Calculated properties

AlCl* → Al* + Cl* on Mo(110) was studied in harmonic transition-state theory on RPBE//rev-vdW-DF2, where its lg(k_fwd/s⁻¹) at 200 °C equals 5.9, its lg(k_fwd/s⁻¹) at 300 °C equals 7.0, its lg(k_fwd/s⁻¹) at 400 °C equals 7.7, its log10 of the reverse reaction rate per site in s⁻¹ at unit coverages and 300 °C equals 8.5 and its log10 of the reaction probability per incident gas molecule at 300 °C equals 0.0.

the reaction CH2* → CH* + H* on Ru(0001) was studied in harmonic transition-state theory on r2SCAN+rVV10//rev-vdW-DF2 (remark: the same calculation in rev-vdW-DF2 missed its lab check on barriers), where its lg(k_fwd/s⁻¹) at 200 °C equals 12.9, its lg(k_fwd/s⁻¹) at 300 °C equals 13.0, its lg(k_fwd/s⁻¹) at 400 °C equals 13.0 and its log10 of the reverse reaction rate per site in s⁻¹ at unit coverages and 300 °C equals 6.9.